Relaxed structures from a DFT study of Cu(dmap) adsorbed on Al-terminated θ-CuAl2(001) precovered with 10.9 O per nm²

They can include metastable forms and reference structures, such as a clean host or a free molecule. Learned potentials proposed many of the starting structures, and made any amorphous part.

A slab (Al80C5Cu31H12NO21), relaxed in rev-vdW-DF2 with the first 60 atoms held:
150
Lattice="13.5152 0 0 0 13.5152 0 0 0 27.5" pbc="T T F"
Al 2.275 0.068 6
Al 5.474 0.428 6
Al 13.447 2.275 6
Al 3.131 2.635 6
Al 7.681 2.771 6
Al 10.88 3.131 6
Al 5.338 4.978 6
Al 8.537 5.338 6
Al 13.087 5.474 6
Al 2.771 5.834 6
Al 10.744 7.681 6
Al 0.428 8.041 6
Al 4.978 8.177 6
Al 8.177 8.537 6
Al 2.635 10.384 6
Al 5.834 10.744 6
Al 10.384 10.88 6
Al 0.068 11.24 6
Al 8.041 13.087 6
Al 11.24 13.447 6
Cu 0 0 7.218
Cu 9.461 1.352 7.218
Cu 5.406 2.703 7.218
Cu 1.352 4.055 7.218
Cu 10.812 5.406 7.218
Cu 6.758 6.758 7.218
Cu 2.703 8.109 7.218
Cu 12.164 9.461 7.218
Cu 8.109 10.812 7.218
Cu 4.055 12.164 7.218
Al 3.987 0.924 8.435
Al 7.186 1.284 8.435
Al 11.736 1.419 8.435
Al 1.419 1.779 8.435
Al 9.393 3.627 8.435
Al 12.591 3.987 8.435
Al 3.627 4.122 8.435
Al 6.826 4.482 8.435
Al 1.284 6.33 8.435
Al 4.482 6.69 8.435
Al 9.033 6.826 8.435
Al 12.232 7.186 8.435
Al 6.69 9.033 8.435
Al 9.889 9.393 8.435
Al 0.924 9.529 8.435
Al 4.122 9.889 8.435
Al 12.096 11.736 8.435
Al 1.779 12.096 8.435
Al 6.33 12.232 8.435
Al 9.529 12.591 8.435
Cu 0 0 9.653
Cu 9.461 1.352 9.653
Cu 5.406 2.703 9.653
Cu 1.352 4.055 9.653
Cu 10.812 5.406 9.653
Cu 6.758 6.758 9.653
Cu 2.703 8.109 9.653
Cu 12.164 9.461 9.653
Cu 8.109 10.812 9.653
Cu 4.055 12.164 9.653
Al 5.02 8.349 10.651
Al 2.494 10.533 10.709
Al 2.27 0.029 10.827
Al 5.454 0.448 10.824
Al 3.1 2.569 10.845
Al 7.659 2.803 10.83
Al 5.36 5.014 10.817
Al 0.366 8.016 10.82
Al 8.143 8.576 10.841
Al 13.423 2.224 10.884
Al 10.806 3.129 10.871
Al 8.64 5.426 10.918
Al 13.063 5.368 10.941
Al 5.892 10.855 10.92
Al 10.364 10.873 10.939
Al 13.372 11.248 10.866
Al 8.027 13.007 10.859
Al 11.337 0.036 10.967
Al 2.381 5.964 11.034
Al 10.745 7.626 10.967
Cu 2.58 8.441 11.903
Cu 9.384 1.184 12.026
O 4.06 5.701 12.028
Cu 4.059 12.072 12.01
Cu 10.895 5.325 12.107
Cu 6.904 6.654 12.069
Cu 12.086 9.316 12.095
Cu 8.092 10.787 12.124
Cu 5.346 2.713 12.222
Cu 1.32 3.895 12.17
Cu 0.079 13.294 12.19
Al 7.103 4.442 13.148
Al 3.532 4.25 13.203
Al 4.413 0.64 13.337
Al 1.415 1.622 13.31
Al 2.091 12.424 13.431
Al 4.108 7.044 13.469
Al 9.698 3.345 13.559
Al 6.887 8.94 13.564
Al 9.282 6.424 13.714
O 5.783 7.52 13.654
Al 3.94 10.288 13.69
Al 12.136 11.489 13.659
Al 12.036 1.034 13.765
O 8.67 1.863 13.786
Al 12.865 3.613 13.796
Al 1.297 5.865 13.838
Al 12.312 6.716 13.774
Al 10.145 8.976 13.772
Al 1.194 9.264 13.825
Al 6.61 11.825 13.769
Al 9.55 12.112 13.843
O 3.199 8.577 13.87
O 13.136 10.069 13.917
O 2.732 0.602 14.12
O 11.278 2.717 14.13
O 0.522 7.516 14.073
O 8.496 8.153 14.081
O 8.655 4.722 14.232
O 5.869 13.457 14.171
O 3.063 5.795 14.317
O 5.713 10.278 14.332
O 10.502 10.638 14.344
O 2.239 10.815 14.312
O 11.172 13.019 14.255
O 0.033 1.979 14.425
O 10.799 7.375 14.492
Al 7.434 0.856 14.562
Cu 5.359 3.246 14.596
O 13.212 5.218 14.552
O 8.115 12.689 14.726
O 6.794 1.968 15.771
H 2.637 3.684 16.049
H 3.975 5.625 16.32
H 3.266 2.068 16.45
N 4.687 3.651 16.583
H 5.224 0.963 16.699
C 3.306 3.131 16.721
H 5.706 5.498 16.752
C 4.704 5.089 16.937
C 6.084 1.618 16.954
C 5.588 2.935 17.524
H 7.359 13.467 17.498
H 6.473 3.569 17.688
H 2.948 3.258 17.761
C 6.986 0.888 17.94
H 4.448 5.222 18.006
H 7.851 1.515 18.201
H 5.072 2.794 18.493
H 6.44 0.634 18.861

A slab (Al80C5Cu31H12NO21), relaxed in rev-vdW-DF2 with the first 60 atoms held:
150
Lattice="13.5152 0 0 0 13.5152 0 0 0 27.5" pbc="T T F"
Al 2.275 0.068 6
Al 5.474 0.428 6
Al 13.447 2.275 6
Al 3.131 2.635 6
Al 7.681 2.771 6
Al 10.88 3.131 6
Al 5.338 4.978 6
Al 8.537 5.338 6
Al 13.087 5.474 6
Al 2.771 5.834 6
Al 10.744 7.681 6
Al 0.428 8.041 6
Al 4.978 8.177 6
Al 8.177 8.537 6
Al 2.635 10.384 6
Al 5.834 10.744 6
Al 10.384 10.88 6
Al 0.068 11.24 6
Al 8.041 13.087 6
Al 11.24 13.447 6
Cu 0 0 7.218
Cu 9.461 1.352 7.218
Cu 5.406 2.703 7.218
Cu 1.352 4.055 7.218
Cu 10.812 5.406 7.218
Cu 6.758 6.758 7.218
Cu 2.703 8.109 7.218
Cu 12.164 9.461 7.218
Cu 8.109 10.812 7.218
Cu 4.055 12.164 7.218
Al 3.987 0.924 8.435
Al 7.186 1.284 8.435
Al 11.736 1.419 8.435
Al 1.419 1.779 8.435
Al 9.393 3.627 8.435
Al 12.591 3.987 8.435
Al 3.627 4.122 8.435
Al 6.826 4.482 8.435
Al 1.284 6.33 8.435
Al 4.482 6.69 8.435
Al 9.033 6.826 8.435
Al 12.232 7.186 8.435
Al 6.69 9.033 8.435
Al 9.889 9.393 8.435
Al 0.924 9.529 8.435
Al 4.122 9.889 8.435
Al 12.096 11.736 8.435
Al 1.779 12.096 8.435
Al 6.33 12.232 8.435
Al 9.529 12.591 8.435
Cu 0 0 9.653
Cu 9.461 1.352 9.653
Cu 5.406 2.703 9.653
Cu 1.352 4.055 9.653
Cu 10.812 5.406 9.653
Cu 6.758 6.758 9.653
Cu 2.703 8.109 9.653
Cu 12.164 9.461 9.653
Cu 8.109 10.812 9.653
Cu 4.055 12.164 9.653
Al 10.539 11.106 10.614
Al 5.741 10.662 10.711
Al 3.168 2.697 10.83
Al 7.702 2.986 10.759
Al 5.182 5.037 10.751
Al 4.932 8.114 10.827
Al 2.317 0.095 10.863
Al 13.463 2.308 10.884
Al 10.823 3.235 10.86
Al 13.118 5.567 10.9
Al 2.544 5.877 10.907
Al 10.66 7.734 10.899
Al 7.915 8.576 10.944
Al 2.519 10.389 10.881
Al 11.401 0.209 11.008
Al 8.655 5.628 10.972
Al 0.431 8.263 10.997
Al 13.386 11.306 11.008
Al 8.419 12.868 11.053
Al 5.38 0.415 11.199
Cu 9.453 1.43 11.996
Cu 2.729 8.092 12.049
Cu 11.866 9.549 12.05
O 6.877 13.073 12.007
Cu 0.185 0.06 12.095
Cu 1.323 3.996 12.081
Cu 10.95 5.461 12.103
Cu 6.622 6.664 12.064
Cu 3.925 12.01 12.101
Cu 5.538 2.928 12.187
Cu 8.757 10.553 12.17
Al 7.164 4.627 13.182
Al 4.454 6.84 13.336
Al 3.462 3.699 13.386
Al 9.889 3.442 13.581
Al 7.053 8.842 13.59
Al 4.469 9.853 13.613
Al 6.751 12.216 13.64
Al 1.549 5.929 13.681
Al 4.162 0.391 13.818
Al 12.164 0.982 13.792
O 8.815 1.986 13.794
Al 9.447 6.462 13.807
Al 1.36 9.07 13.806
Al 12.323 11.225 13.806
Al 1.567 1.041 13.925
Al 13.196 3.479 13.9
Al 12.443 6.576 13.902
Al 2.167 11.61 13.889
Al 10.296 9.001 13.959
O 6.212 10.545 13.991
Al 9.744 11.987 14.023
O 3.157 1.972 14.074
O 11.489 2.726 14.081
O 3.335 5.517 14.144
O 8.758 4.792 14.238
O 0.557 7.487 14.223
O 8.627 8.108 14.245
O 5.31 8.269 14.152
O 0.529 10.742 14.233
O 11.384 12.889 14.216
O 5.872 0.147 14.425
O 13.444 5.141 14.54
O 2.881 10.017 14.5
Al 7.557 1.042 14.623
O 10.963 7.355 14.579
O 8.25 12.852 14.579
O 0.163 1.847 14.67
Cu 5.7 3.372 14.686
O 10.735 10.569 14.749
O 2.558 13.174 14.661
O 7.151 2.116 15.939
H 4.485 5.906 16.199
H 3.032 4.052 16.278
H 6.23 5.739 16.564
N 5.109 3.943 16.668
H 3.598 2.45 16.816
C 5.22 5.41 16.843
H 5.536 1.276 16.948
C 3.717 3.531 16.958
C 6.439 1.892 17.147
C 6.03 3.275 17.626
H 6.949 3.878 17.691
H 7.619 0.191 17.775
H 5.025 5.689 17.896
H 3.449 3.795 17.999
C 7.312 1.173 18.164
H 8.219 1.761 18.372
H 5.562 3.241 18.628
H 6.769 1.01 19.107

A slab (Al80C5Cu31H12NO21), relaxed in rev-vdW-DF2 with the first 60 atoms held:
150
Lattice="13.5152 0 0 0 13.5152 0 0 0 27.5" pbc="T T F"
Al 2.275 0.068 6
Al 5.474 0.428 6
Al 13.447 2.275 6
Al 3.131 2.635 6
Al 7.681 2.771 6
Al 10.88 3.131 6
Al 5.338 4.978 6
Al 8.537 5.338 6
Al 13.087 5.474 6
Al 2.771 5.834 6
Al 10.744 7.681 6
Al 0.428 8.041 6
Al 4.978 8.177 6
Al 8.177 8.537 6
Al 2.635 10.384 6
Al 5.834 10.744 6
Al 10.384 10.88 6
Al 0.068 11.24 6
Al 8.041 13.087 6
Al 11.24 13.447 6
Cu 0 0 7.218
Cu 9.461 1.352 7.218
Cu 5.406 2.703 7.218
Cu 1.352 4.055 7.218
Cu 10.812 5.406 7.218
Cu 6.758 6.758 7.218
Cu 2.703 8.109 7.218
Cu 12.164 9.461 7.218
Cu 8.109 10.812 7.218
Cu 4.055 12.164 7.218
Al 3.987 0.924 8.435
Al 7.186 1.284 8.435
Al 11.736 1.419 8.435
Al 1.419 1.779 8.435
Al 9.393 3.627 8.435
Al 12.591 3.987 8.435
Al 3.627 4.122 8.435
Al 6.826 4.482 8.435
Al 1.284 6.33 8.435
Al 4.482 6.69 8.435
Al 9.033 6.826 8.435
Al 12.232 7.186 8.435
Al 6.69 9.033 8.435
Al 9.889 9.393 8.435
Al 0.924 9.529 8.435
Al 4.122 9.889 8.435
Al 12.096 11.736 8.435
Al 1.779 12.096 8.435
Al 6.33 12.232 8.435
Al 9.529 12.591 8.435
Cu 0 0 9.653
Cu 9.461 1.352 9.653
Cu 5.406 2.703 9.653
Cu 1.352 4.055 9.653
Cu 10.812 5.406 9.653
Cu 6.758 6.758 9.653
Cu 2.703 8.109 9.653
Cu 12.164 9.461 9.653
Cu 8.109 10.812 9.653
Cu 4.055 12.164 9.653
Al 7.689 2.748 10.749
Al 5.014 8.258 10.651
Al 0.136 11.239 10.734
Al 2.261 0.015 10.831
Al 3.117 2.557 10.755
Al 8.249 8.51 10.841
Al 5.81 10.768 10.813
Al 5.569 0.377 10.851
Al 13.502 2.17 10.867
Al 8.583 5.306 10.883
Al 12.997 5.464 10.893
Al 10.89 7.644 10.92
Al 0.362 8.098 10.882
Al 2.737 10.47 10.859
Al 10.264 10.753 10.91
Al 11.281 13.375 10.913
Al 10.848 3.144 10.959
Al 8.225 13.011 10.985
Al 2.489 5.983 11.073
Al 5.529 4.861 11.179
Cu 6.984 6.703 12.047
Cu 2.502 8.336 12.028
Cu 12.111 9.589 12.048
Cu 9.549 1.314 12.078
Cu 1.126 4.132 12.059
O 4.008 5.57 12.125
Cu 7.978 10.718 12.056
Cu 4.119 12.239 12.13
Cu 0.006 13.352 12.145
Cu 5.223 2.503 12.179
Cu 10.762 5.456 12.152
Al 7.414 1.802 13.25
Al 6.231 11.813 13.366
Al 1.961 12.492 13.394
Al 1.171 1.816 13.512
Al 3.656 4.3 13.615
Al 12.178 7.19 13.64
Al 6.74 9.096 13.603
Al 0.75 9.642 13.62
Al 3.768 10.147 13.629
Al 4.211 0.778 13.676
O 2.158 3.316 13.657
Al 12.36 4.134 13.718
Al 9.136 7.108 13.745
O 5.959 7.499 13.652
Al 9.826 9.671 13.652
Al 11.889 12.091 13.729
Al 11.331 1.692 13.827
Al 1.19 6.335 13.804
O 3.457 8.392 13.803
Al 9.251 12.935 13.832
Al 9.412 4.23 13.855
Al 6.83 4.951 13.877
Al 4.317 6.791 13.855
O 12.751 10.525 13.874
O 13.037 2.411 14.073
O 7.79 3.386 14.084
O 0.335 7.948 14.137
O 2.397 0.606 14.19
O 10.696 8.044 14.211
O 2.081 10.795 14.194
O 10.194 11.345 14.162
O 8.362 8.714 14.293
O 5.499 10.288 14.254
O 5.142 5.098 14.446
O 13.07 5.651 14.374
O 2.792 5.856 14.376
O 11.015 0.074 14.502
O 10.815 3.351 14.534
O 8.446 5.681 14.575
Cu 7.088 13.495 14.93
O 5.095 0.581 15.266
H 5.564 2.389 16.175
H 3.091 2.215 16.254
C 5.102 1.413 16.436
H 7.759 2.484 16.589
H 9.188 1.433 16.711
N 7.342 0.436 16.968
C 3.702 1.662 16.979
C 8.193 1.634 17.13
H 3.196 0.708 17.191
H 8.966 12.643 17.299
C 5.966 0.691 17.467
H 7.354 11.907 17.515
C 7.952 12.812 17.684
H 5.495 13.231 17.667
H 3.753 2.256 17.903
H 8.295 1.894 18.201
H 6.006 1.26 18.416
H 8.009 13.012 18.771

A slab (Al80C5Cu31H12NO21), relaxed in rev-vdW-DF2 with the first 60 atoms held:
150
Lattice="13.5152 0 0 0 13.5152 0 0 0 27.5" pbc="T T F"
Al 2.275 0.068 6
Al 5.474 0.428 6
Al 13.447 2.275 6
Al 3.131 2.635 6
Al 7.681 2.771 6
Al 10.88 3.131 6
Al 5.338 4.978 6
Al 8.537 5.338 6
Al 13.087 5.474 6
Al 2.771 5.834 6
Al 10.744 7.681 6
Al 0.428 8.041 6
Al 4.978 8.177 6
Al 8.177 8.537 6
Al 2.635 10.384 6
Al 5.834 10.744 6
Al 10.384 10.88 6
Al 0.068 11.24 6
Al 8.041 13.087 6
Al 11.24 13.447 6
Cu 0 0 7.218
Cu 9.461 1.352 7.218
Cu 5.406 2.703 7.218
Cu 1.352 4.055 7.218
Cu 10.812 5.406 7.218
Cu 6.758 6.758 7.218
Cu 2.703 8.109 7.218
Cu 12.164 9.461 7.218
Cu 8.109 10.812 7.218
Cu 4.055 12.164 7.218
Al 3.987 0.924 8.435
Al 7.186 1.284 8.435
Al 11.736 1.419 8.435
Al 1.419 1.779 8.435
Al 9.393 3.627 8.435
Al 12.591 3.987 8.435
Al 3.627 4.122 8.435
Al 6.826 4.482 8.435
Al 1.284 6.33 8.435
Al 4.482 6.69 8.435
Al 9.033 6.826 8.435
Al 12.232 7.186 8.435
Al 6.69 9.033 8.435
Al 9.889 9.393 8.435
Al 0.924 9.529 8.435
Al 4.122 9.889 8.435
Al 12.096 11.736 8.435
Al 1.779 12.096 8.435
Al 6.33 12.232 8.435
Al 9.529 12.591 8.435
Cu 0 0 9.653
Cu 9.461 1.352 9.653
Cu 5.406 2.703 9.653
Cu 1.352 4.055 9.653
Cu 10.812 5.406 9.653
Cu 6.758 6.758 9.653
Cu 2.703 8.109 9.653
Cu 12.164 9.461 9.653
Cu 8.109 10.812 9.653
Cu 4.055 12.164 9.653
Al 5.008 8.363 10.66
Al 2.451 10.566 10.706
Al 2.32 0.064 10.791
Al 5.433 0.461 10.824
Al 3.115 2.605 10.837
Al 7.66 2.804 10.82
Al 5.335 5.024 10.812
Al 8.128 8.587 10.847
Al 7.984 13.02 10.82
Al 13.446 2.245 10.883
Al 10.81 3.123 10.862
Al 8.642 5.419 10.916
Al 13.06 5.406 10.946
Al 10.726 7.595 10.925
Al 0.295 8.089 10.905
Al 5.921 10.853 10.94
Al 10.348 11.006 10.873
Al 11.394 0.107 11.003
Al 2.346 6 11.06
Al 13.247 11.221 11.123
Cu 2.517 8.482 11.927
Cu 9.369 1.176 12.006
O 4.041 5.718 12.026
Cu 4.092 12.082 11.993
Cu 10.896 5.291 12.109
Cu 6.901 6.625 12.078
Cu 11.851 9.406 12.091
Cu 8.162 10.801 12.138
Cu 0.198 13.406 12.119
Cu 5.353 2.722 12.223
Cu 1.321 3.899 12.181
Al 7.129 4.398 13.133
Al 3.538 4.261 13.203
Al 1.472 1.641 13.348
Al 4.477 0.63 13.35
Al 2.144 12.451 13.439
Al 4.073 7.064 13.467
Al 9.749 3.278 13.572
O 5.754 7.525 13.635
Al 6.905 8.908 13.555
Al 9.275 6.347 13.726
Al 3.99 10.285 13.667
Al 12.114 0.88 13.795
O 8.712 1.804 13.786
Al 12.892 3.528 13.838
Al 1.294 5.863 13.848
Al 12.311 6.681 13.8
Al 6.669 11.804 13.778
O 3.158 8.594 13.915
Al 10.161 8.878 13.889
Al 12.098 11.03 14.039
Al 9.61 11.961 13.957
O 2.8 0.62 14.128
O 11.319 2.595 14.123
O 0.51 7.511 14.099
O 8.489 8.078 14.079
Al 1.229 9.305 14.114
O 8.675 4.642 14.231
O 5.932 13.433 14.175
O 3.061 5.796 14.325
O 5.759 10.26 14.32
O 2.381 10.883 14.335
O 11.303 12.781 14.253
O 0.083 1.915 14.476
O 13.22 5.171 14.546
O 10.775 7.247 14.547
Al 7.492 0.814 14.594
Cu 5.374 3.228 14.595
O 10.4 10.472 14.674
O 13.39 10.179 14.781
O 8.174 12.65 14.758
O 6.844 1.937 15.786
H 2.673 3.673 16.056
H 4.023 5.609 16.308
H 3.294 2.056 16.467
N 4.726 3.632 16.58
H 5.254 0.948 16.698
C 3.342 3.121 16.73
H 5.756 5.474 16.733
C 4.752 5.073 16.925
C 6.117 1.596 16.962
C 5.626 2.917 17.524
H 7.371 13.434 17.523
H 6.513 3.548 17.685
H 2.99 3.259 17.77
C 7.001 0.859 17.959
H 4.502 5.215 17.993
H 7.868 1.479 18.231
H 5.11 2.783 18.494
H 6.441 0.61 18.873

A slab (Al80Cu30O20), relaxed in rev-vdW-DF2 with the first 60 atoms held:
130
Lattice="13.5152 0 0 0 13.5152 0 0 0 27.5" pbc="T T F"
Al 2.275 0.068 6
Al 5.474 0.428 6
Al 13.447 2.275 6
Al 3.131 2.635 6
Al 7.681 2.771 6
Al 10.88 3.131 6
Al 5.338 4.978 6
Al 8.537 5.338 6
Al 13.087 5.474 6
Al 2.771 5.834 6
Al 10.744 7.681 6
Al 0.428 8.041 6
Al 4.978 8.177 6
Al 8.177 8.537 6
Al 2.635 10.384 6
Al 5.834 10.744 6
Al 10.384 10.88 6
Al 0.068 11.24 6
Al 8.041 13.087 6
Al 11.24 13.447 6
Cu 0 0 7.218
Cu 9.461 1.352 7.218
Cu 5.406 2.703 7.218
Cu 1.352 4.055 7.218
Cu 10.812 5.406 7.218
Cu 6.758 6.758 7.218
Cu 2.703 8.109 7.218
Cu 12.164 9.461 7.218
Cu 8.109 10.812 7.218
Cu 4.055 12.164 7.218
Al 3.987 0.924 8.435
Al 7.186 1.284 8.435
Al 11.736 1.419 8.435
Al 1.419 1.779 8.435
Al 9.393 3.627 8.435
Al 12.591 3.987 8.435
Al 3.627 4.122 8.435
Al 6.826 4.482 8.435
Al 1.284 6.33 8.435
Al 4.482 6.69 8.435
Al 9.033 6.826 8.435
Al 12.232 7.186 8.435
Al 6.69 9.033 8.435
Al 9.889 9.393 8.435
Al 0.924 9.529 8.435
Al 4.122 9.889 8.435
Al 12.096 11.736 8.435
Al 1.779 12.096 8.435
Al 6.33 12.232 8.435
Al 9.529 12.591 8.435
Cu 0 0 9.653
Cu 9.461 1.352 9.653
Cu 5.406 2.703 9.653
Cu 1.352 4.055 9.653
Cu 10.812 5.406 9.653
Cu 6.758 6.758 9.653
Cu 2.703 8.109 9.653
Cu 12.164 9.461 9.653
Cu 8.109 10.812 9.653
Cu 4.055 12.164 9.653
Al 7.688 2.98 10.745
Al 5.099 5.099 10.691
Al 3.143 2.691 10.814
Al 10.81 3.213 10.831
Al 5 8.254 10.828
Al 11.36 0.008 10.928
Al 2.296 0.076 10.886
Al 13.423 2.256 10.856
Al 13.085 5.553 10.918
Al 10.655 7.69 10.903
Al 10.406 10.907 10.871
Al 8.246 13 10.922
Al 8.639 5.583 10.965
Al 2.449 5.886 10.986
Al 0.517 8.228 10.984
Al 7.951 8.535 10.979
Al 2.627 10.383 10.952
Al 5.891 10.833 10.951
Al 13.391 11.25 10.974
Al 5.293 0.553 11.166
O 6.972 0.285 12
Cu 9.632 1.356 12
Cu 6.604 6.618 12.042
Cu 5.405 3.031 12.119
Cu 1.237 3.919 12.081
Cu 10.911 5.379 12.11
Cu 2.856 8.072 12.093
Cu 12.021 9.364 12.07
Cu 8.239 10.715 12.076
Cu 4 12.086 12.117
Cu 0.127 13.506 12.075
Al 7.064 4.512 13.138
Al 4.412 6.483 13.341
Al 3.356 3.508 13.407
Al 9.769 3.328 13.583
Al 6.892 8.493 13.718
Al 1.182 8.953 13.745
Al 6.431 11.739 13.662
Al 7.375 0.681 13.764
Al 12.036 0.86 13.753
O 8.664 1.882 13.772
Al 1.47 5.704 13.789
Al 9.391 6.308 13.816
Al 12.238 11.137 13.767
Al 4.047 0.267 13.899
Al 13.086 3.343 13.912
Al 12.396 6.427 13.915
Al 10.297 8.816 13.894
Al 4.289 9.255 13.888
Al 2.14 11.455 13.897
Al 9.626 11.84 13.877
Al 1.467 0.903 13.956
O 3.063 1.842 14.131
O 11.368 2.613 14.084
O 8.628 4.662 14.228
O 3.258 5.251 14.194
O 0.533 7.309 14.213
O 8.602 7.982 14.2
O 5.931 10.087 14.238
O 0.446 10.667 14.208
O 11.271 12.758 14.168
O 8.063 12.6 14.346
O 5.222 7.75 14.391
O 5.764 13.51 14.384
O 13.356 4.983 14.594
O 10.917 7.2 14.597
O 2.74 9.841 14.563
O 10.596 10.435 14.607
O 0.041 1.71 14.652
O 2.457 13.03 14.68
